First-principles data

DD-PBE0 on HSE06 geometries run on hexagonal La₂O₃ (space group P-3m1, no. 164), Ti_La center, charge 0, spin 1/2, about Cs symmetry, nucleus: O with 5 La at 2.45 to 2.80 Å, 3.35 Å from the atom with the most spin finished: isotropic part of the ¹⁷O hyperfine tensor = -1.64 MHz, A_dip(¹⁷O) (A∥ = A_iso + 2A_dip) = -0.36 MHz, nuclear quadrupole coupling constant of ¹⁷O = 0.93 MHz, net spin within the atom's Voronoi cell = 0.003 electrons
PBEsol on HSE06 geometries run on Hf1 O4 Zr1 (space group Pc, no. 7), W_Hf-F_O, polar orthorhombic phase, Hf and Zr in alternate (001) planes, charge +1, spin 1, on the O site with 2 Hf and 1 Zr at a mean 2.11 Å, about C1 symmetry, nucleus: O with 1 W at 2.07 Å, 2 Zr at 2.14 to 2.26 Å and 1 Hf at 2.24 Å, 2.07 Å from the atom with the most spin finished: isotropic part of the ¹⁷O hyperfine tensor = 0.74 MHz, A_dip(¹⁷O) (A∥ = A_iso + 2A_dip) = 2.71 MHz, nuclear quadrupole coupling constant of ¹⁷O = -2.48 MHz, net spin within the atom's Voronoi cell = 0.072 electrons
DD-PBE0 on HSE06 geometries run on wurtzite ZnO (space group P63mc), Cu on Zn's site next to Li on Zn's site, charge -1, spin 1/2, about Cs symmetry, nucleus: O with 3 Zn at 1.96 to 1.97 Å and 1 Cu at 2.01 Å, 2.01 Å from the atom with the most spin, mean of 2 alike finished: isotropic part of the ¹⁷O hyperfine tensor = -11.3 MHz, A_dip(¹⁷O) (A∥ = A_iso + 2A_dip) = -6.20 MHz, net spin within the atom's Voronoi cell = 0.031 electrons
PBEsol on HSE06 geometries run on monoclinic HfO2 (space group P21/c), Si on Hf's site next to Sn on Hf's site, charge -1, spin 1/2, about C1 symmetry, nucleus: O with 3 Hf at 2.16 to 2.21 Å, 1 Sn at 2.28 Å and 1 O at 2.48 Å, 2.28 Å from the atom with the most spin (remark: this charge is never the stable one) finished: isotropic part of the ¹⁷O hyperfine tensor = -102 MHz, A_dip(¹⁷O) (A∥ = A_iso + 2A_dip) = -16.2 MHz, nuclear quadrupole coupling constant of ¹⁷O = -1.45 MHz, net spin within the atom's Voronoi cell = 0.120 electrons
r²SCAN on HSE06 geometries run on Mg1 O1, N_O-Ga_Mg, charge -1, spin 1/2, about C4v symmetry, nucleus: O with 5 Mg at 2.02 to 2.11 Å and 1 Ga at 2.22 Å, 2.22 Å from the atom with the most spin, mean of 4 alike (remark: this charge is never the stable one; in a test radical the isotropic part was over 25% off the all-electron value) finished: isotropic part of the ¹⁷O hyperfine tensor = -101 MHz, A_dip(¹⁷O) (A∥ = A_iso + 2A_dip) = -8.57 MHz
HSE06 run on alpha-Al₂O₃, Mg_Al-F_O, charge -1, spin 1/2, about C1 symmetry, nucleus: O with 4 Al at 1.86 to 1.99 Å, 1.9 Å from the atom with the most spin (remark: this charge is never the stable one) finished: isotropic part of the ¹⁷O hyperfine tensor = -64.6 MHz, A_dip(¹⁷O) (A∥ = A_iso + 2A_dip) = -3.13 MHz, nuclear quadrupole coupling constant of ¹⁷O = 2.42 MHz, η = 0.43, net spin within the atom's Voronoi cell = 0.029 electrons, integrated s spin density inside the atomic PAW sphere = 0.007 electrons
HSE06 run on Ga1 In1 O4 Zn1 (space group P2/m, no. 10), W_Ga center, Ga and Zn ordered in rows, charge +2, spin 1/2, about Cs symmetry, nucleus: O with 1 W at 1.86 Å and 2 Zn at 2.06 Å, 1.86 Å from the atom with the most spin (remark: sensitive to the k-mesh) finished: isotropic part of the ¹⁷O hyperfine tensor = -2.85 MHz, A_dip(¹⁷O) (A∥ = A_iso + 2A_dip) = -12.4 MHz, nuclear quadrupole coupling constant of ¹⁷O = 4.69 MHz, η = 0.20, net spin within the atom's Voronoi cell = 0.073 electrons, integrated s spin density inside the atomic PAW sphere = 0.001 electrons
HSE06 run on HfSiO4 (space group I41/amd), Si on Hf's site next to Y on Hf's site, charge -2, spin 1/2, about C1 symmetry, nucleus: O with 2 Si at 1.65 to 1.75 Å and 1 Hf at 2.31 Å, 1.75 Å from the atom with the most spin finished: isotropic part of the ¹⁷O hyperfine tensor = -73.6 MHz, A_dip(¹⁷O) (A∥ = A_iso + 2A_dip) = -7.36 MHz, nuclear quadrupole coupling constant of ¹⁷O = -4.89 MHz, η = 0.67, net spin within the atom's Voronoi cell = 0.047 electrons, integrated s spin density inside the atomic PAW sphere = 0.008 electrons
r²SCAN on HSE06 geometries run on monoclinic Ga₂O₃, Zn_Ga-S_O, charge 0, spin 1/2, on the Ga site with 4 O at a mean 1.84 Å and the O site with 3 Ga at a mean 1.91 Å, about Cs symmetry, nucleus: O with 3 Ga at 1.84 to 1.95 Å, 2.89 Å from the atom with the most spin, mean of 2 alike (remark: this charge is never the stable one; in a test radical the isotropic part was over 25% off the all-electron value) finished: isotropic part of the ¹⁷O hyperfine tensor = -14.8 MHz, A_dip(¹⁷O) (A∥ = A_iso + 2A_dip) = -8.26 MHz
r²SCAN on HSE06 geometries run on rutile TiO₂, F_O-Al_Ti, charge +1, spin 1/2, about C1 symmetry, nucleus: O with 2 Ti at 1.87 to 2.03 Å and 1 Al at 1.93 Å, 2.66 Å from the atom with the most spin (remark: in a test radical the isotropic part was over 25% off the all-electron value) finished: isotropic part of the ¹⁷O hyperfine tensor = -7.50 MHz, A_dip(¹⁷O) (A∥ = A_iso + 2A_dip) = -6.71 MHz
DD-PBE0 on HSE06 geometries run on O4 Si1 Zr1 (space group I4₁/amd, no. 141), P_Si center, charge -2, spin 1/2, about C1 symmetry, nucleus: O with 1 P at 1.83 Å and 2 Zr at 2.04 to 2.09 Å, 1.83 Å from the atom with the most spin (remark: this charge is never the stable one) finished: isotropic part of the ¹⁷O hyperfine tensor = -124 MHz, A_dip(¹⁷O) (A∥ = A_iso + 2A_dip) = -17.4 MHz, net spin within the atom's Voronoi cell = 0.121 electrons
HSE06 run on rutile GeO₂ (space group P4₂/mnm, no. 136), Ru_Ge center, charge +1, spin 3/2, about D2h symmetry, nucleus: O with 3 Ge at 1.87 to 1.92 Å, 4.41 Å from the atom with the most spin, mean of 8 alike finished: isotropic part of the ¹⁷O hyperfine tensor = -0.29 MHz, A_dip(¹⁷O) (A∥ = A_iso + 2A_dip) = -0.28 MHz, nuclear quadrupole coupling constant of ¹⁷O = 7.97 MHz, η = 0.06, net spin within the atom's Voronoi cell = 0.003 electrons, Np↑ − Np↓ in the atom's PAW sphere = 0.003 electrons
r²SCAN on HSE06 geometries run on antiferrodistortive SrTiO₃, Mg_Ti-F_O, charge 0, spin 1/2, on the O site with 4 Sr and 2 Ti at a mean 2.49 Å, about C1 symmetry, nucleus: O with 2 Ti at 1.93 to 2.00 Å and 2 Sr at 2.65 to 2.74 Å, 2.68 Å from the atom with the most spin (remark: this charge is never the stable one; some of the distortion may be the host's own; in a test radical the isotropic part was over 25% off the all-electron value) finished: isotropic part of the ¹⁷O hyperfine tensor = -11.4 MHz, A_dip(¹⁷O) (A∥ = A_iso + 2A_dip) = -12.1 MHz
PBEsol on HSE06 geometries run on Si, Oᵢ-Te_Si, charge +1, spin 1/2, about Cs symmetry, nucleus: O with 2 Si at 1.60 to 1.63 Å, part of the defect, 4.02 Å from the atom with the most spin (remark: probably depends on the cell's size) finished: isotropic part of the ¹⁷O hyperfine tensor = -0.04 MHz, A_dip(¹⁷O) (A∥ = A_iso + 2A_dip) = -0.61 MHz, nuclear quadrupole coupling constant of ¹⁷O = -4.88 MHz, net spin within the atom's Voronoi cell = 0.005 electrons
r²SCAN on HSE06 geometries run on baddeleyite (ZrO₂), Ta_Zr-Sr_Zr, charge -2, spin 1/2, about C1 symmetry, nucleus: O with 3 Zr at 2.07 to 2.36 Å and 1 Ta at 2.27 Å, 2.27 Å from the atom with the most spin (remark: in a test radical the isotropic part was over 25% off the all-electron value) finished: isotropic part of the ¹⁷O hyperfine tensor = -3.16 MHz, A_dip(¹⁷O) (A∥ = A_iso + 2A_dip) = -3.15 MHz
HSE06 run on cubic Y2O3 (space group Ia-3), Zn on Y's site, charge -2, spin 1/2, on the Y site with 6 O at a mean 2.28 Å, about C1 symmetry, nucleus: O with 1 Zn at 2.07 Å and 3 Y at 2.23 to 2.30 Å, 2.07 Å from the atom with the most spin (remark: this charge is never the stable one) finished: isotropic part of the ¹⁷O hyperfine tensor = -64.7 MHz, A_dip(¹⁷O) (A∥ = A_iso + 2A_dip) = -10.7 MHz, nuclear quadrupole coupling constant of ¹⁷O = -3.00 MHz, η = 0.27, net spin within the atom's Voronoi cell = 0.079 electrons, integrated s spin density inside the atomic PAW sphere = 0.007 electrons
PBEsol on HSE06 geometries run on rutile SnO2 (space group P42/mnm), Ga on Sn's site next to N on O's site, charge -1, spin 1/2, about C2v symmetry, nucleus: O with 2 Sn at 2.03 to 2.04 Å and 1 Ga at 2.04 Å, 2.85 Å from the atom with the most spin, mean of 4 alike finished: isotropic part of the ¹⁷O hyperfine tensor = -1.08 MHz, A_dip(¹⁷O) (A∥ = A_iso + 2A_dip) = -3.08 MHz, nuclear quadrupole coupling constant of ¹⁷O = 6.16 MHz, net spin within the atom's Voronoi cell = 0.017 electrons